Simulation summary

[PBEsol] TiMoC (titanium molybdenum carbide) (R3m): in-plane ρ_0 × λ (⊥ c) = 14.00 10⁻¹⁶ Ω m², ρ_0λ along c = 11.54 10⁻¹⁶ Ω m²
[r2SCAN] HfNbCN (P3m1): average volume per atom = 11 Å³/atom